Computed values

r²SCAN gives Pd4Cu2Zn3 (P-3m1) a reflectivity at 450 nm of 57 %, a reflectivity at 550 nm of 63 %, a reflectivity at 633 nm of 68 % and a reflectivity at 650 nm of 69 %. r²SCAN predicts that orthorhombic LaCu$_{6}$Al$_{6}$ (No. 71) has a reflectivity at 450 nm of 61 %, a reflectivity at 550 nm of 58 %, a reflectivity at 633 nm of 58 % and a reflectivity at 650 nm of 58 %. r²SCAN gives orthorhombic Mg$_{5}$Ag$_{6}$Ge (No. 71) a reflectivity at 450 nm of 72 %, a reflectivity at 550 nm of 70 %, a reflectivity at 633 nm of 74 % and a reflectivity at 650 nm of 74 %. r2SCAN+rVV10 gives rhombohedral SiAsPo$_{3}$ (No. 148) a reflectivity at 450 nm of 62 %, a reflectivity at 550 nm of 59 %, a reflectivity at 633 nm of 59 % and a reflectivity at 650 nm of 59 %. r²SCAN gives La3Pd2Si2N3 (I4/mmm) a reflectivity at 450 nm of 28 %, a reflectivity at 550 nm of 25 %, a reflectivity at 633 nm of 23 % and a reflectivity at 650 nm of 23 %. r²SCAN gives orthorhombic Ac$_{2}$Pd$_{2}$Au (No. 65) a reflectivity at 450 nm of 40 %, a reflectivity at 550 nm of 47 %, a reflectivity at 633 nm of 48 % and a reflectivity at 650 nm of 50 %. r²SCAN gives Mg2AlGe (P21/m) a reflectivity at 450 nm of 70 %, a reflectivity at 550 nm of 66 %, a reflectivity at 633 nm of 65 % and a reflectivity at 650 nm of 64 %. r²SCAN predicts that orthorhombic La$_{2}$NiRh$_{2}$ (No. 64) has a reflectivity at 450 nm of 53 %, a reflectivity at 550 nm of 52 %, a reflectivity at 633 nm of 55 % and a reflectivity at 650 nm of 55 %. r2SCAN+rVV10 predicts that Mg7Bi5 (C2/m) has a reflectivity at 450 nm of 49 %, a reflectivity at 550 nm of 43 %, a reflectivity at 633 nm of 39 % and a reflectivity at 650 nm of 39 %. r²SCAN predicts that monoclinic WMo$_{2}$Ga$_{8}$ (No. 12) has a reflectivity at 450 nm of 52 %, a reflectivity at 550 nm of 52 %, a reflectivity at 633 nm of 51 % and a reflectivity at 650 nm of 50 %. r²SCAN gives cubic Ti$_{3}$Al$_{2}$O (No. 213) a reflectivity at 450 nm of 51 %, a reflectivity at 550 nm of 52 %, a reflectivity at 633 nm of 52 % and a reflectivity at 650 nm of 53 %. r²SCAN predicts that Mg2PdAl3 (P63/mmc) has a reflectivity at 450 nm of 68 %, a reflectivity at 550 nm of 68 %, a reflectivity at 633 nm of 70 % and a reflectivity at 650 nm of 69 %. r²SCAN predicts that Sc2Mg8Ag (P4/mmm) has a reflectivity at 450 nm of 61 %, a reflectivity at 550 nm of 59 %, a reflectivity at 633 nm of 60 % and a reflectivity at 650 nm of 61 %. r²SCAN gives orthorhombic LaAg$_{6}$Sn$_{6}$ (No. 71) a reflectivity at 450 nm of 64 %, a reflectivity at 550 nm of 67 %, a reflectivity at 633 nm of 68 % and a reflectivity at 650 nm of 68 %. r²SCAN gives cubic Na$_{2}$ZrOsO$_{6}$ (No. 225) a reflectivity at 450 nm of 25 %, a reflectivity at 550 nm of 15 %, a reflectivity at 633 nm of 7 % and a reflectivity at 650 nm of 6 %. r²SCAN gives CaAu4Al3 (P4/mmm) a reflectivity at 450 nm of 69 %, a reflectivity at 550 nm of 76 %, a reflectivity at 633 nm of 76 % and a reflectivity at 650 nm of 76 %.